DFT results

Q: What does rev-vdW-DF2 give for the band of the symmetric C-H stretch of CH3 bonded to Al (4 modes per cell) at the reacting site after the step O-SiMe3* + Al2Me6 → O-Al2Me5* + SiMe4 (earlier: SiMe3(NMe2) binds at O-H and loses NMe2 as HNMe2) on Q³ α-cristobalite SiO2(101) surface (4.9 SiOH nm⁻²) (cell area 1.6 nm²) (remark: such values missed their lab check in r2SCAN+rVV10; the product may have lower forms)?
A: The harmonic wavenumber (intensity-weighted mean) is 2906 cm-1.